Compound & Symmetry & System & Functional & Remark & Result \\
\hline
Al-terminated Al$_3$Ti(110) with one Al atom in the surface plane replaced by Sb & - & - & rev-vdW-DF2 & this method missed its lab check on pure metals & ΔE for host + SbH$_3$(g) → host with Sb in place of one Al + 3/2 H$_2$(g) + Al(s) -2.16 eV; impurity segregation energy, E(this site) − E(same site type 5.4 Å deep) -0.98 eV \\
[Zn(C$_2$H$_6$O$_7$P$_2$)(H$_2$O)$_4$] species in an aqueous medium & - & octahedral, singlet, ligand bound by 2 phosphoryl O, protonated at alcohol O and phosphoryl O ×2; ligand, in any protonation state: 1-hydroxyethane-1,1-diphosphonate & ωB97M-V/SMD//B3LYP-D4 with no outer waters & - & energy of the highest occupied molecular orbital -9.692 eV; lowest virtual orbital energy ε$_L$ (possibly a diffuse state) 0.421 eV; Gibbs energy of solvation in a continuum solvent -271.8 kJ mol⁻¹; electric dipole moment (μ) 20.08 D \\
hydroxylated ($\bar{1}$11) surface of monoclinic ZrO$_2$, with 4.5 bridging OH groups per nm² & - & inhibitor layer of bis(dimethylamino)dimethylsilane (bound by SiMe2(NMe2)2 + H* → SiC4H12N* + C2H7N), cell footprint 1.33 nm² & rev-vdW-DF2//r2SCAN+rVV10 & r2SCAN+rVV10 missed its lab check on layers' densities and losses & coverage-dependent reaction energy per added molecule (0 to 0.8 molecules per nm²) -1.39 eV; coverage-dependent reaction energy per added molecule (0.8 to 1.5 molecules per nm²) -1.53 eV; coverage-dependent reaction energy per added molecule (1.5 to 2.3 molecules per nm²) -1.31 eV; coverage-dependent reaction energy per added molecule (2.3 to 3 molecules per nm²) 0.68 eV \\
decomposition of surface-bound CH$_3$C(CH$_2$)OH to surface-bound CH$_2$C(CH$_2$)OH and hydrogen adatom on Ni(111) & - & - & harmonic transition-state theory on RPBE//rev-vdW-DF2 & - & log10 of the forward rate coefficient in s⁻¹ at 200 °C 4.8; log10 of the forward rate coefficient in s⁻¹ at 300 °C 6.2; log10 of the forward rate coefficient in s⁻¹ at 400 °C 7.2; log10 of the reverse reaction rate per site in s⁻¹ at unit coverages and 300 °C 6.1; log10 of the probability of reaction per surface impingement from the gas at 300 °C -11.9 \\
methylated amorphous SiO$_2$ with 2.8 × 10¹⁴ Si-CH$_3$/cm² and 1.4 × 10¹⁴ OH/cm² (SiOCH model) & - & reaction O-H* + SiMe(NMe2)3 → O-SiMe(NMe2)2* + HNMe2 (SiMe(NMe2)3 = tris(dimethylamino)(methyl)silane), surface cell area 1.45 nm², p = 10 Pa & transition-state theory on r2SCAN+rVV10 & this method missed its lab check on sticking probabilities; one patch of a glass that a learned potential made; the slab may have a lower form & log₁₀ of the net reaction rate per surface site (s⁻¹) at 150 °C, side reactions ignored -2.0; log₁₀ of the net reaction rate per surface site (s⁻¹) at 250 °C, side reactions ignored -2.4; log₁₀ of the net reaction rate per surface site (s⁻¹) at 350 °C, side reactions ignored -2.6; log₁₀ of the net reaction rate per surface site (s⁻¹) at 450 °C, side reactions ignored -2.7 \\
Mg and Ge co-doped wurtzite AlN (25% and 25% of cation sites, respectively) & - & no applied stress, one SQS realization with cell contents Al$_{24}$Mg$_{12}$Ge$_{12}$N$_{48}$, uniformly poled (one domain) & PBEsol & not checked against measurements & piezoelectric coefficient e$_{33}$ 1.31 C/m²; piezoelectric coefficient e$_{31}$ -0.55 C/m²; piezoelectric coefficient e$_{15}$ -0.34 C/m²; effective thin-film piezoelectric coefficient e$_{31}$,f -0.96 C/m² \\
third transition state in the aqueous cleavage of the Zn-O bond of Zn(OH)(H2O)2-OZn(OH)(H2O)2 (a cluster model of an oxide of In, Ga, Zn or Sn, such as IGZO or ITO) by two HF & - & 3 further explicit waters, etchant at 1 mol/L, its parts already together, a path on which the metal first binds the new group; at this point: Zn-O breaks & B3LYP-D4/C-PCM & - & Zn–O_LG distance (LG: leaving group) 2.959 angstrom; imaginary frequency magnitude 86 1/cm \\
amorphous InGaZnO4 of low density (5.24 g/cm³) & - & O atom (bonded to 1 Ga and 2 Zn; 3.39 Å from the defect) at an O vacancy holding one H (charge +1; as H on metal; the missing O was bonded to 2 Ga and 1 Zn; nearest metals Ga at 1.8 Å, Ga at 1.9 Å, Zn at 2.6 Å, Zn at 3.0 Å and Zn at 3.2 Å) & LAK on r2SCAN geometries & such values missed their lab check; a learned potential made the glass & ¹⁷O quadrupole coupling C_Q (eQV_zz/h) 4.44 MHz \\
a 6-atom Nb cluster on bare TiN(100) & - & unreacted with the surface & RPBE & the same calculation in r2SCAN+rVV10 missed its lab check; a larger cell may hold a lower, longer shape; the program warned about an electronic state & energy of the heaped or upright form less the flat-lying form 1.37 eV \\
Cd$_2$Hg & I4/mmm & r2SCAN-relaxed structure & PBEsol + Boltzmann transport with a constant mean free path & the same calculation in r2SCAN missed its lab check; the mean Hall coefficient's sign depends on the scattering that is assumed & ordinary Hall coefficient R$_0$ at 295 K in a weak field parallel to a (negative for electron-like carriers) 0.670 ×10⁻¹⁰ m³/C; low-field ordinary Hall coefficient R$_H$ at 295 K for B ∥ c -0.244 ×10⁻¹⁰ m³/C; orientationally averaged weak-field ordinary Hall coefficient at 295 K 0.365 ×10⁻¹⁰ m³/C \\
amorphous In-Ga-Zn oxide (In:Ga:Zn = 2:1:2) & - & O atom (bonded to 2 In, 1 Ga and 1 Zn at 2.01 to 2.20 Å), defect-free, quenched sample 2 & r2SCAN & such values missed their lab check; a learned potential made the glass & ¹⁷O quadrupole coupling C_Q (eQV_zz/h) 1.80 MHz; asymmetry η$_Q$ of the quadrupole coupling tensor 0.63 \\
aqueous conversion of [Ge(OH)3(H2O)2]⁺ (trigonal bipyramidal, singlet) to [Ge(OH)3(H2O)3]⁺ (octahedral, singlet) & - & stoichiometry completed with H₂O(l) & r2SCAN-D4/SMD//B3LYP-D4 with no outer waters & not checked against measurements & ΔG°(25 °C) 16.2 kJ mol⁻¹ \\
Al & Fm-3m & Fe on Al's site at the intrinsic stacking fault on (111) & r2SCAN & - & magnetic moment of Fe at the site nearest the fault plane 2.43 μB; magnetic moment of Fe far from the fault 2.35 μB \\
Mo(110) with one threefold-site O atom per two top-layer Mo atoms (2×1 periodicity) & - & Cl atom (in AlCl2; bonded to Al; Cl-Al 2.12 Å) of reacted AlCl3 (split into AlCl2 (on O) and Cl (on Mo)), surface coverage 0.89 nm⁻² & RPBE ΔSCF on r2SCAN+rVV10 geometries & not checked against measurements; other products may be lower & Cl 2p3/2 binding energy shift relative to Cl bonded to Al in gas-phase AlCl$_3$ (work function of the adsorbate-free surface added) -2.43 eV \\
AlN(10$\bar{1}$0) passivated with NH$_2$ on Al and H on N, one on each top-layer atom & - & reaction N-AlCl2* + N2H4 → N-AlCl(NHNH2)* + HCl (co-reactant's ligand exchange; following N-H* + AlCl3 → N-AlCl2* + HCl; the grafted Al is bonded to one N and two NH2 of the surface), cell cross-section 0.93 nm² parallel to the surface & r2SCAN+rVV10 & not checked against measurements & adsorption energy before reaction (negative if bound) -0.68 eV; reaction energy after desorption of the gaseous product, relative to the separated reactants 1.28 eV; reaction energy at the most stable site found, from separated reactants to separated products 0.92 eV; energy change from separated reactants to products still adsorbed on the surface 0.01 eV; energy cost of desorbing the gaseous product from the surface 1.27 eV \\
a single Rh adatom at an A step (with a square microfacet) of Ir(111) & - & - & transition-state theory on RPBE with r2SCAN+rVV10's prefactor & the same calculation in r2SCAN+rVV10 missed its lab check on barriers & terrace hopping rate per path at 25 °C 8.4e+08 s⁻¹; terrace hopping rate per path at 100 °C 4.3e+09 s⁻¹; terrace hopping rate per path at 250 °C 2.7e+10 s⁻¹; terrace hopping rate per path at 400 °C 7.6e+10 s⁻¹ \\
diamond cubic Si & Fd-3m & Se on Si's site next to Sn on Si's site, charge +2, atom: Sn with 3 Si at 2.53 Å and 1 Se at 2.74 Å, part of the defect & PBEsol ΔSCF on r2SCAN geometries & such values missed their lab check, which had only other elements; one k-point can split like atoms by about 0.3 eV; less sure, as charge may have moved towards the hole & Sn 3d core-level shift with respect to Sn_Si in the 0 charge state 1.18 eV \\
W$_5$Si$_3$ & I4/mcm & W_Si–V_Si defect complex & r2SCAN & this method missed its lab check on diffusion in compounds; a lower path may exist & migration barrier in the basal plane 5.34 eV; activation enthalpy of diffusion perpendicular to c, ΔH$_f$ + ΔH$_m$, at stoichiometry and 300 °C 6.59 eV; migration energy E$_m$ (∥ c) 3.54 eV; activation enthalpy for diffusion parallel to c, ΔH$_f$ + ΔH$_m$, at stoichiometry and 300 °C 4.78 eV; migration barrier along the c axis relative to the lowest metastable state on the path 2.66 eV \\
amorphous indium gallium zinc oxide with an atomic ratio of In:Ga:Zn = 1:2:1 & - & In atom (neighbours O at 2.14, 2.14, 2.17, 2.18 and 2.23 Å; nearest metal Zn at 2.88 Å; 4.31 Å from the defect) at an O vacancy holding one H (charge 0; as H on metal; the missing O was bonded to 2 In, 1 Ga and 1 Zn; nearest metals In at 1.7 Å, Zn at 1.9 Å, Ga at 2.5 Å, In at 2.7 Å and Zn at 3.9 Å) & HSE06 on r2SCAN geometries & a learned potential made the glass; this form is never the stable one in HSE06 & s-projected atomic spin population (PAW sphere) 0.003 electrons; atomic p spin population (PAW sphere) -0.001 electrons; d-orbital spin population in the atom's PAW sphere 0.001 electrons \\
[Zn(H$_2$PO$_4$)(H$_2$O)$_5$]⁺ cation in water & - & octahedral, singlet, ligand bound by 1 phosphoryl O, protonated at phosphoryl O ×2; ligand, in any protonation state: phosphate & ωB97M-V/SMD//B3LYP-D4 with 12 explicit outer waters & - & total charge on the outer waters from IAO population analysis 0.31 e \\
amorphous indium-zinc oxide (5:1 In:Zn) & - & In atom (bonded to 6 O; to 5 O without the defect; 2.92 Å from the defect) at interstitial H (charge -1; as a hydroxyl; nearest metals Zn at 2.5 Å, In at 2.6 Å, In at 2.8 Å, In at 2.9 Å and In at 2.9 Å) & r2SCAN & not checked against measurements; a learned potential made the glass; it may ionize in a larger cell; metals trap two of the electrons, and in HSE06 such forms are almost never as stable as charge +1; includes a lasting rearrangement of the glass; without the cell's charged background, about 0.2 eV higher per unit of positive charge; with the core hole its sign may differ & In 1s binding energy shift in the initial-state approximation, relative to the In mean in the pristine film 0.21 eV; change in the atom's initial-state In 1s binding energy on introducing the defect -0.15 eV \\
zero-bias junction of FE Hf$_{0.5}$Zr$_{0.5}$O$_2$(001) (Pca2_1) with Ti-terminated TiN(111) on both sides & - & 8-cation-layer single-domain film, chemically ordered alloy, rock-salt TiN electrodes strained to match it, abrupt interfaces, polarization relative to cubic fluorite, O-enriched top interface (1/2 atom added per outermost cation), polarized toward the top electrode & LDA on r2SCAN+rVV10 geometries & not checked against measurements; the reference film became distorted at an interface; includes any change in the interface's reconstruction & energy relative to the stoichiometric interface (O$_2$ reference at 0 K, uncorrected) -5.53 eV per O added \\
tetragonal rutile SnO$_2$ & - & native O interstitial, charge 0, atom: O with 1 O at 1.50 Å and 2 Sn at 2.04 to 2.20 Å, part of the defect & r2SCAN & - & ground-state Bader charge of O -0.71 e; O Bader charge variation ΔQ with respect to the perfect lattice 0.58 e \\
beta-Ga2O3 & C2/m & C on O's site, on the O site with 3 Ga neighbours at a mean 1.91 Å, net spin 1 μB at charge +3 and 0 μB at charge +2, in a metastable form at charge +3 & HISS & it has rearranged away from the named sites; one charge is never the lowest (negative U); such values missed their lab check & full width at half maximum of the emission band at 0 K for electron capture at charge +3 0.62 eV \\